Formula & Space group & Case & Method & Remark & Substitution energy E_sub [eV] \\
\hline
Hf2Ni12P7 & P-6 & Zr substituting for Hf (18-fold site), 1 in 4 & PET-MAD-S 1.6 (machine-learned potential) & - & -0.46 \\
CuAu-ordered copper indium sulfide & P-4m2, tetragonal & point defect Al(In), substituted fraction x = 1/8 & PET-OMat-S (machine-learned potential) & - & -1.20 \\
cubic Ti3Pt & Pm-3n, cubic & point defect Fe(Ti), substituted fraction x = 1/24 & DFT (r2SCAN) & doubtful: the cells may be in different spin or electronic states, so their differences needn't come from the stated change & 0.16 \\
monoclinic ScCu5Ga7 & Cm, monoclinic & point defect Al(Ga) (next to 4 Cu, 9 Ga and 1 Sc), substituted fraction x = 1/14 & SG4 & doubtful: it includes the strain energy of another functional's geometry & 0.00 \\
Mg2La3Ag & P4/mmm & Cu substituting for Ag, 1 in 4 & hybrid DFT (HSE06) & - & 0.39 \\
tetragonal MnRh2S4 & I41/amd, tetragonal & point defect Al(Rh), substituted fraction x = 1/8 & MACE-MPA-0 (machine-learned potential) & - & -1.59 \\
orthorhombic YCu4 & Fmmm, orthorhombic & point defect Sc(Y), substituted fraction x = 1/6 & DFT (PBEsol) & - & 0.11 \\
L12 TiRh3 & - & point defect In(Ti), substituted fraction x = 1/8 & r²SCAN+SOC & - & 1.90 \\
Heusler Co2MnGa & - & point defect Pt(Ga), substituted fraction x = 1/8 & PET-OMat-S (machine-learned potential) & - & 1.34 \\
triclinic Y6NiI10 & P-1, triclinic & point defect Hf(Y) (site 1 of 3), substituted fraction x = 1/12 & mBEEF & doubtful: it includes the strain energy of another functional's geometry & 2.52 \\
chalcopyrite CuBS2 & - & substitutional Zn impurity at the B site, 1 in 10 & DFT (r2SCAN) & - & -0.27 \\
YSI & - & point defect Se(S) in a sheet, substituted fraction x = 1/12 & DFT (r2SCAN) & - & 0.47 \\
monoclinic In4Ga4Se7Te & Pm, monoclinic & point defect Hg(In) (site 1 of 4), substituted fraction x = 1/8 & DFT-LDA & doubtful: it includes the strain energy of another functional's geometry & 0.94 \\
rhombohedral TaIr3 & R-3m, rhombohedral & point defect Zr(Ta) (site 1 of 2), substituted fraction x = 1/12 & hybrid DFT (HSE06) & - & -0.07 \\
cubic perovskite strontium titanate & - & point defect W(Ti), substituted fraction x = 1/8 & DFT-LDA & doubtful: it includes the strain energy of another functional's geometry & 3.51 \\
tetragonal Hf2ZrAl & P4/mmm, tetragonal & point defect Pb(Al), substituted fraction x = 1/8 & DFT (r2SCAN) & - & 0.64 \\
monoclinic MgCdZnO3 & C2/m, monoclinic & point defect Ag(Mg), substituted fraction x = 1/6 & hybrid DFT (HSE06) & doubtful: it includes the strain energy of another functional's geometry & 6.18 \\
orthorhombic La2AgSi3 & Fmmm, orthorhombic & point defect Lu(La) (next to 4 Ag and 8 Si), substituted fraction x = 1/8 & r²SCAN+SOC & doubtful: it includes the strain energy of another functional's geometry & 0.86 \\
tetragonal CsLiHgSe2 & I-4m2, tetragonal & point defect Mg(Li), substituted fraction x = 1/5 & hybrid DFT (HSE06) & doubtful: it includes the strain energy of another functional's geometry & 0.89 \\
trigonal Mg6PtIn2 & P31m, trigonal & point defect Ag(In), substituted fraction x = 1/12 & hybrid DFT (HSE06) & - & 0.03 \\
cubic Ba2ScAsO6 & Fm-3m, cubic & point defect Sn(As), substituted fraction x = 1/4 & PET-OMat-S+D3(BJ) (machine-learned potential) & - & -0.02 \\
Ti3Al & P63/mmc & Cr substituting for Al, 1 in 6 & PET-OMat-S (machine-learned potential) & - & 1.84 \\
Pt3TeSe5 & - & Bi substituting for Te in a sheet, 1 in 4 & r²SCAN+SOC & doubtful: it includes the strain energy of another functional's geometry & 0.94 \\
Y5Si3 & P63/mcm & Nb substituting for Si, 1 in 12 & DFT (r2SCAN) & - & 3.76 \\